Computed values

Task: estimate the r2SCAN+rVV10 result for an adsorbed manganese cluster of 6 atoms on clean TiC(100) (lowest flat-lying form).
Answer: minimum intra-cluster Mn-Mn bond length 2.47 Å, nearest-neighbour distance to surface C 1.89 Å, sum of the Bader charges of the cluster atoms 1.72 e, net Hirshfeld spin moment of the cluster 9.2 μB and cluster/support interaction energy with the isolated cluster kept at its adsorbed geometry (positive for attraction) 11.69 eV

Task: estimate the r2SCAN+rVV10 result for the Mn_2 cluster on the clean wurtzite ZnO(101̄0) surface (lowest flat-lying form).
Answer: minimum intra-cluster Mn-Mn bond length 3.03 Å, nearest-neighbour distance to surface O 2.05 Å, sum of the Bader charges of the cluster atoms 1.80 e, net Hirshfeld spin moment of the cluster 9.0 μB and cluster/support interaction energy with the isolated cluster kept at its adsorbed geometry (positive for attraction) 4.96 eV

Q: What does r2SCAN+rVV10 give for a 2-atom Mn cluster on bare MgO(100) (lowest flat-lying form)?
A: The minimum intra-cluster Mn-Mn bond length is 2.63 Å, the nearest-neighbour distance to surface O is 2.08 Å, the sum of the Bader charges of the cluster atoms is -0.03 e, the net Hirshfeld spin moment of the cluster is 9.6 μB and the cluster/support interaction energy with the isolated cluster kept at its adsorbed geometry (positive for attraction) is 2.03 eV.

Q: What does PBEsol give for an adsorbed manganese cluster of 6 atoms on clean RuO₂(110) (lowest heaped or upright form) (remark: the slab's magnetism may be an artefact)?
A: The minimum intra-cluster Mn-Mn bond length is 2.25 Å, the nearest-neighbour distance to surface O is 1.77 Å, the sum of the Bader charges of the cluster atoms is 3.93 e, the net Hirshfeld spin moment of the cluster is 1.9 μB and the cluster/support interaction energy with the isolated cluster kept at its adsorbed geometry (positive for attraction) is 15.89 eV.

Q: What does r2SCAN+rVV10 give for Mn5 cluster adsorbed on the bare WC(0001) surface with W termination (lowest heaped or upright form)?
A: The minimum intra-cluster Mn-Mn bond length is 2.69 Å, the nearest-neighbour distance to surface W is 2.65 Å, the sum of the Bader charges of the cluster atoms is 0.73 e, the net Hirshfeld spin moment of the cluster is 12.7 μB and the cluster/support interaction energy with the isolated cluster kept at its adsorbed geometry (positive for attraction) is 10.59 eV.

Q: What does PBEsol give for 5-atom Mn nucleus on a Rh(111) substrate (lowest flat-lying form)?
A: The minimum intra-cluster Mn-Mn bond length is 2.60 Å, the nearest-neighbour distance to surface Rh is 2.44 Å, the sum of the Bader charges of the cluster atoms is 2.09 e, the net Hirshfeld spin moment of the cluster is 4.2 μB and the cluster/support interaction energy with the isolated cluster kept at its adsorbed geometry (positive for attraction) is 14.74 eV.

Task: estimate the PBEsol result for a cluster of 5 Mn atoms on the clean β-Mo₂N(001) surface (lowest heaped or upright form).
Answer: minimum intra-cluster Mn-Mn bond length 2.33 Å, nearest-neighbour distance to surface N 1.90 Å, sum of the Bader charges of the cluster atoms 0.66 e, net Hirshfeld spin moment of the cluster 10.3 μB and cluster/support interaction energy with the isolated cluster kept at its adsorbed geometry (positive for attraction) 10.82 eV

Q: What does r2SCAN+rVV10 give for 5-atom Mn nucleus on a Pt(111) substrate (lowest flat-lying form)?
A: The minimum intra-cluster Mn-Mn bond length is 2.88 Å, the nearest-neighbour distance to surface Pt is 2.49 Å, the sum of the Bader charges of the cluster atoms is 3.28 e, the net Hirshfeld spin moment of the cluster is 4.9 μB and the cluster/support interaction energy with the isolated cluster kept at its adsorbed geometry (positive for attraction) is 16.53 eV.